Within LAK on r2SCAN geometries, an H atom (neighbours Ga at 1.67 Å (which has 4 O), In at 2.00 Å (5 O); nearest O at 2.46 and 2.53 Å) at an O vacancy holding one H (charge 0; as H on metal; the missing O was bonded to 3 In and 1 Ga; nearest metals Ga at 1.9 Å, In at 2.3 Å, In at 2.5 Å, In at 2.8 Å and In at 2.9 Å) in low-density amorphous structure of InGaZnO<sub>4</sub> at 5.53 grams per cubic centimetre (remark: not checked against measurements; a learned potential made the glass; this form is never the stable one in HSE06) is found to have an isotropic ¹H hyperfine coupling of 20.7 MHz, a principal ¹H hyperfine value (smallest in size) of 18.9 MHz, a principal ¹H hyperfine value (middle in size) of 19.8 MHz and a principal ¹H hyperfine value (largest in size) of 23.5 MHz.